Simulation summary

Compound & Symmetry & Case & Method & Remark & Surface energy [J/m²] & expt. \\
\hline
iron & Im-3m & (110)-oriented surface, film 13.6 angstroms in thickness & WC & doubtful: it includes the strain energy of another functional's geometry & 2.9 & Fe (Im-3m): mean surface energy 2 J/m² \\
gallium arsenide & - & (110)-oriented surface, film 12.1 angstroms in thickness & r2SCAN & - & 0.7 & surface energy 0.86 J/m² (zinc-blende, (110) face) \\
Ru$_2$Ni & P-3m1 & (11-20)-oriented surface, film 5.3 angstroms in thickness & MACE-MPA-0 (machine-learned potential) & - & 2.5 & - \\
theta-Al2Cu & I4/mcm & (101) surface, 5.6 Å film & PBEsol & - & 1.3 & - \\
TiTaSi$_2$ & Immm & (100)-oriented surface, film 5.4 angstroms in thickness & PBE & - & 2.0 & - \\
KMnS2 & C2/c & (001) surface, 12.2 Å film & PET-OMat-S (machine-learned potential) & - & 0.5 & - \\
PtNiSi$_2$ & Pmn2$_1$ & (100)-oriented surface, film 14.0 angstroms in thickness & r2SCAN & doubtful: it includes the strain energy of another functional's geometry & 1.7 & - \\
ScGaAlN3 & Imm2 & (010) surface, 6.5 Å film & RPBE & doubtful: it includes the strain energy of another functional's geometry & 0.7 & - \\
NbIrSi & Pnma & (001) surface, 3.6 Å film & PBEsol & - & 2.8 & - \\
hexagonal lithium antimonide & P6$_3$/mmc & (0001)-oriented surface, film 8.3 angstroms in thickness & MACE-MPA-0+D3(BJ) (machine-learned potential) & - & 0.7 & - \\
InGaBi$_2$ & P3m1 & (11-20)-oriented surface, film 4.7 angstroms in thickness & PET-OMAD-S (machine-learned potential) & - & 0.3 & - \\
ruthenium & - & (0001)-oriented surface, film 12.9 angstroms in thickness & PET-OMat-S (machine-learned potential) & - & 2.4 & - \\
GaAl$_2$AsSb$_2$ & P3m1 & (11-20)-oriented surface, film 6.4 angstroms in thickness & PBEsol & doubtful: it includes the strain energy of another functional's geometry & 0.7 & - \\
magnesium & R-3m & (0001)-oriented surface, film 5.2 angstroms in thickness & PET-OMAD-S (machine-learned potential) & - & 0.6 & Mg (P63/mmc): mean surface energy 0.79 J/m² \\
MgZnO$_2$ & R-3m & (11-20)-oriented surface, film 9.0 angstroms in thickness & MACE-MPA-0 (machine-learned potential) & - & 1.7 & - \\
iron diantimonide & Pnnm & (010)-oriented surface, film 9.6 angstroms in thickness & PBEsol & doubtful & 1.3 & - \\
VMo2GeSi5 & Cm & (010) surface, 6.8 Å film & r2SCAN & doubtful: it includes the strain energy of another functional's geometry & 2.1 & - \\
stishovite (SiO2) & P42/mnm & (100) surface, 8.4 Å film & BKS (force field) & - & 3.0 & SiO2 (amorphous): mean surface energy 0.259 J/m² (296 K, surface enthalpy, dried precipitated silica gel, heat of solution calorimetry) \\
InAlPSb & R3m & (11-20) surface, 6.5 Å film & PW91 & doubtful: it includes the strain energy of another functional's geometry & 0.6 & - \\
AgSn2 & Fm-3m & (111) surface, 3.9 Å film & PBE & - & 0.4 & - \\
CsCd$_4$P$_3$ & R-3m & (11-20)-oriented surface, film 10.9 angstroms in thickness & PW91 & doubtful: it includes the strain energy of another functional's geometry & 0.4 & - \\
Cd$_3$SeTe$_2$ & Imm2 & (010)-oriented surface, film 6.9 angstroms in thickness & PET-MAD-S 1.6 (machine-learned potential) & - & 0.3 & - \\
PdNiGaAs & Pmn2$_1$ & (100)-oriented surface, film 3.5 angstroms in thickness & r2SCAN & - & 1.0 & - \\
Ga$_2$PAs & C2/m & (100)-oriented surface, film 19.7 angstroms in thickness & PBE+D3 & doubtful: it includes the strain energy of another functional's geometry & 1.2 & - \\